HSE06 (partly with r2SCAN force constants) + T-matrix predicts that an Au_In center in cubic InP (No. 216) (charge-neutral, N↑ − N↓ = 2) (remark: not checked against measurements; leaves out scattering by the defect's spin or reorientation; from a small supercell, whose images affect the defect strongly) has a lowest phonon scattering resonance frequency (sharp or broad) from phase-shift analysis of 0.76 THz.
HSE06 predicts that Ga vacancy (V_Ga) near the heterojunction of pseudomorphic In0.5Ga0.5As with InP(001) (depth 2.3 Å in In0.5Ga0.5As from interface 1, 4 As nearest neighbours) (remark: one site in one model; the defect moves or rebonds away from this site; this method missed its lab check) has an a_iso (115In, atom with the most spin, q = +2) of 780.8 MHz.
TASK predicts that an N vacancy with added H near the Si3N4/Si(001) interface (at a depth of 2.1 Å in amorphous Si3N4 from interface 1) (remark: one site in one model; one charge is only metastable; includes a wider rearrangement of the stack; its rebonding leaves an atom further out short of a bond; the defect moves or rebonds away from this site; its depth differs with its charge; the same calculation in HSE06 missed its lab check) has a thermodynamic transition level ε(0/-2) relative to the Si valence band maximum of 1.94 eV and a thermodynamic transition level ε(-1/-2) relative to the Si valence band maximum of 1.71 eV.
r2SCAN molecular dynamics gives the recoil ejection of P from the surface of clean (110) surface of GaP (11.29 eV P recoil perpendicular to and away from the surface, site 2.13 Å below the outermost atom, 4 P–Ga surface bonds, cell area 1.25 nm², 0 K, one run) a max. P restoring force of 5.14 eV/Å, a P rise at F_max of 0.89 angstrom, an exit angle relative to the surface normal as the phosphorus breaks free of 49 degrees, a surface-parallel component of the P kinetic energy at escape of 1.17 eV, a total kinetic energy of the slab atoms at the moment the P comes clear of 1.31 eV and a Δr_max of the slab atoms as the ejected P comes clear of 0.73 angstrom.
RPBE//rev-vdW-DF2 predicts that the reaction SiCl2* → SiCl* + Cl* on Si-terminated Mo3Si(110) precovered with 14.8 F per nm² (1.35 nm² cell) (remark: the surface itself rearranges; the layer rearranges into a lower form than its reference; the layer has a lower arrangement that the search missed; the barrier may be too high, as the path starts above the reactants' lowest state; counts from the reactant's rearranged layer; the top may be too high, as its layer is in a higher form than the reactant's; may include a further rebuilding of the surface; only an estimate, as no saddle converged) has a forward barrier Ea,fwd, referenced to the adsorbed reactant of 1.71 eV.
r2SCAN with HSE06 band edges predicts that a Pt_i center in B4C (No. 8) (remark: a lower state may be missing; spin-orbit coupling matters here, and is left out; less sure for a partly filled d or f shell; the host's gap may be too narrow) has a charge-state transition level (+1/0) referenced to the VBM of 1.04 eV, a charge-state transition level (+1/0) under the CBM of 2.76 eV, a charge-state transition level (0/−2) referenced to the VBM of 3.13 eV and a charge-state transition level (0/−2) under the CBM of 0.67 eV.
r2SCAN+rVV10 on r2SCAN geometries predicts that an extra Sn atom in amorphous SiBCN with 8% H (charge +2, Fermi level at mid-gap, mean over cells' lowest sites) (remark: not checked against measurements; the glass is a bond-switching model; the guest binds to a flaw of the glass in some cells; the glass settled further in some cells) has a solution energy with bulk tin as the reference state of 1.45 eV and a dissolution energy with respect to a free Sn atom of -1.93 eV.
r²SCAN gives Al3Sc intermetallic (No. 221) (L1_2, 8 GPa constant pressure, tensile load along [100], other stress components relaxed, stress and strain referenced to the state under pressure) (remark: not checked against measurements; in r2SCAN an instability sets in before the peak) an ideal strength in tension (first peak of the true stress vs. strain curve) of 26.9 GPa and an engineering tensile strain at peak stress of 30 %.
HSE06 predicts that the C_Si–v_Si center in 4H-SiC (global-minimum configuration found for each charge state) (remark: the spin is unsure; not checked against measurements) has a (-1/-2) charge transition level above the VBM at -1.5% hydrostatic volume change of 2.363 eV, a (-1/-2) charge transition level above the VBM at +1.5% hydrostatic volume change of 2.326 eV, a (-1/-2) charge transition level above the VBM at -2% biaxial strain in the (001) plane of 2.203 eV, a (-1/-2) charge transition level above the VBM at +2% biaxial strain in the (001) plane of 2.257 eV, a thermodynamic transition level (-1/-2) relative to the valence band maximum, uniaxial stress along [100] giving -1% strain, energetically preferred orientation of 2.262 eV and a thermodynamic transition level (-1/-2) relative to the valence band maximum, uniaxial stress along [100] giving +1% strain, energetically preferred orientation of 2.310 eV.
rev-vdW-DF2 predicts that the reaction 31 Ni(acac)2(g) + 12 SiHCl3(g) + 43 H2(g) → Ni31Si12(s) + 62 CH2CCHCCH(g) + 36 HCl(g) + 124 H2O(g) (acac: acetylacetonate) (remark: this method missed its lab check, putting depositions too far uphill) has an E_elec(products) − E_elec(reactants) of 240.82 eV, a Gibbs free energy change at 200 °C for gaseous reactants and products each at 1 bar of 115.34 eV, a Gibbs free energy change at 300 °C for gaseous reactants and products each at 1 bar of 90.83 eV and a Gibbs free energy change at 400 °C for gaseous reactants and products each at 1 bar of 66.55 eV.
r²SCAN predicts that an O vacancy holding two H (charge +2) in amorphous In-Zn-O with In:Zn = 1:2 (remark: not checked against measurements; a learned potential made the glass; with the core hole its sign may differ) has a spread (1σ) of the initial-state O 1s BE shift among 7 sites, each the average over O within 4 Å of the defect not in hydroxyls, relative to the same atoms in the defect-free structure of 0.03 eV.
r2SCAN+rVV10//rev-vdW-DF2 gives Mo(PF3)6 on H/Mo(110) at an H precoverage of 4.6 atoms/nm² (supercell area of 1.75 nm²) (remark: the same calculation in rev-vdW-DF2 missed its lab check on clean surfaces; a ligand is bound by another atom than usual; it binds differently on the clean surface) a shift in adsorption energy vs. the clean surface (positive if weaker) of -0.36 eV.
CCSD(T)//ωB97X-D3(BJ) predicts that the gas-phase dissociation AsMe2(OiPr) → AsMe(OiPr) + CH3 (remark: not checked against measurements) has a bond dissociation energy at 0 K of 2.69 eV.
ωB97M-V/C-PCM//B3LYP-D4 predicts that the aqueous cleavage of the Si-N bond of Si(CH3)3-NHSiH3 (a cluster model of SiCN) by water (helped by NH3) (3 further explicit waters, etchant at 1 mol/L, associative path) (remark: this method missed its lab check; in ωB97M-V/SMD it lies below a neighboring minimum, so is no barrier from that side) has a G(TS2) − G(separated reactants) for Si–N bond breaking with H transfer at 25 °C of 113.2 kJ/mol.
r2SCAN+rVV10 on rev-vdW-DF2 geometries predicts that an ordered monolayer of the thiol C12H10S (R-SH → RS* + ½ H2, R = biphenyl-4-yl) on unmodified cobalt (0001) (coverage 3.81 molecules nm⁻², 2 per surface cell) (remark: this kind of calculation missed its lab check; such changes were mostly too negative) has a work function shift ΔΦ on coating of -1.51 eV.
PBEsol on r2SCAN geometries predicts that Os migration by the vacancy mechanism in HfN (Fm-3m) (on N's site, paired with a vacancy of N, rich limits set by the pure elements or spontaneous vacancies, ignoring other compounds) (remark: the same calculation in r2SCAN missed its lab check; diffusion in real samples may be far faster) has an activation energy for diffusion including vacancy formation in the hafnium-rich limit of 3.16 eV and an activation energy for diffusion including vacancy formation in the nitrogen-rich limit of 5.06 eV.